DFT results

Q: What does HISS give for an O vacancy holding one H in amorphous In-Sb oxide (In:Sb = 5:1) (mean over sites) (remark: a learned potential made the glass; not checked against measurements)?
A: The ΔE per H for filling the vacancy from H2(g), q = 0 (empty) → +1 (filled), EF = E_CBM (negative = favorable) is -0.13 eV and the ΔE per H for filling the vacancy from H2(g), q = +2 (empty) → +1 (filled), EF = E_CBM (negative = favorable) is -0.30 eV.

Q: What does HISS give for V_O containing one H in amorphous In_1Ga_1Sn_1O_x (mean over sites) (remark: a learned potential made the glass; not checked against measurements)?
A: The ΔE per H for filling the vacancy from H2(g), q = 0 (empty) → +1 (filled), EF = E_CBM (negative = favorable) is -0.11 eV and the ΔE per H for filling the vacancy from H2(g), q = +2 (empty) → +1 (filled), EF = E_CBM (negative = favorable) is -0.65 eV.

Q: What does HISS give for two H trapped at one O vacancy in amorphous In–Ga–O with an In:Ga cation ratio of 1:2 (mean over sites) (remark: a learned potential made the glass; not checked against measurements)?
A: The ΔE per H for filling the vacancy from H2(g), q = +2 (empty) → 0 (filled), EF = E_CBM (negative = favorable) is -0.35 eV.

Task: estimate the DD-PBE0 result for substitutional H on an O site in amorphous In-Ga-Sn-Zn oxide, In:Ga:Sn:Zn = 2:1:1:2 (mean over sites) (remark: a learned potential made the glass; not checked against measurements).
Answer: ΔE per H for filling the vacancy from H2(g), q = 0 (empty) → +1 (filled), EF = E_CBM (negative = favorable) -0.13 eV and ΔE per H for filling the vacancy from H2(g), q = +2 (empty) → +1 (filled), EF = E_CBM (negative = favorable) -0.48 eV